Calculated properties

At the DD-RSH-CAM level, the point defect Cl_N in hexagonal boron nitride shows a distance from the Cl atom to its nearest neighbour, B (charge -2) of 1.84 Å and a displacement of the Cl atom from the lattice site (charge -2) of 1.96 Å.
According to HSE06, interstitial Cl in zinc-blende BP (F-43m) has a distance from the Cl atom to its nearest neighbour, B (charge +1) of 1.71 Å, a distance from the Cl atom to its nearest neighbour, B (charge 0) of 1.71 Å and a distance from the Cl atom to its nearest neighbour, B (charge -1) of 1.76 Å.